Calculations on a Mg_B center in cubic BN (charge 0, spin 1/2, about C3v symmetry, nucleus: B with 4 N at 1.53 to 1.57 Å, 1.53 Å from the atom with the most spin, mean of 3 alike) with PBEsol on HSE06 geometries yield an isotropic component of the boron-11 hyperfine interaction of -8.12 MHz, a ¹¹B anisotropic hyperfine constant b (A∥ = a + 2b) of 0.87 MHz, an e²qQ/h for ¹¹B of 0.29 MHz and a local spin population from Voronoi analysis of 0.002 electrons. With DD-PBE0 on HSE06 geometries, we obtain for B_Mg-V_O in MgO [Fm-3m] (charge 0, spin 1/2, about Cs symmetry, nucleus: B with 2 O at 1.50 Å and 3 Mg at 2.48 to 2.51 Å, part of the defect and with the most spin) an isotropic component of the boron-11 hyperfine interaction of 607 MHz, a ¹¹B anisotropic hyperfine constant b (A∥ = a + 2b) of 31.2 MHz, an e²qQ/h for ¹¹B of -1.73 MHz and a local spin population from Voronoi analysis of 0.501 electrons. With HSE06, we obtain for B_Al-Si_Al in wurtzite AlN (charge 0, spin 1/2, about C1 symmetry, nucleus: B with 3 N at 1.59 Å and 1 Al at 2.46 Å, part of the defect and with the most spin) (remark: in a test radical the isotropic part was over 25% off the all-electron value) an isotropic component of the boron-11 hyperfine interaction of 99.3 MHz and a ¹¹B anisotropic hyperfine constant b (A∥ = a + 2b) of 32.9 MHz. With PBEsol on HSE06 geometries, we obtain for B on Si's site next to Hf on Si's site in β-Si3N4 [P63/m] (charge 0, spin 1/2, about Cs symmetry, nucleus: B with 4 N at 1.56 to 1.69 Å, part of the defect, 1.59 Å from the atom with the most spin) an isotropic component of the boron-11 hyperfine interaction of -11.8 MHz, a ¹¹B anisotropic hyperfine constant b (A∥ = a + 2b) of 1.38 MHz, an e²qQ/h for ¹¹B of -0.66 MHz and a local spin population from Voronoi analysis of -0.006 electrons. Calculations on B on Si's site next to Zr on Si's site in α-quartz SiO2 [P3221] (charge 0, spin 1/2, about C1 symmetry, nucleus: B with 4 O at 1.40 to 1.49 Å, part of the defect, 1.48 Å from the atom with the most spin) with HSE06 (remark: in a test radical the isotropic part was over 25% off the all-electron value) yield an isotropic component of the boron-11 hyperfine interaction of -21.5 MHz and a ¹¹B anisotropic hyperfine constant b (A∥ = a + 2b) of -2.82 MHz. With DD-PBE0 on HSE06 geometries, we obtain for Al_Si-B_Si in zinc-blende SiC (3C polytype, charge -1, spin 1/2, about Cs symmetry, nucleus: B with 4 C at 1.69 to 1.86 Å, part of the defect, 1.69 Å from the atom with the most spin) an isotropic component of the boron-11 hyperfine interaction of -17.4 MHz, a ¹¹B anisotropic hyperfine constant b (A∥ = a + 2b) of 2.23 MHz, an e²qQ/h for ¹¹B of 1.04 MHz and a local spin population from Voronoi analysis of 0.011 electrons.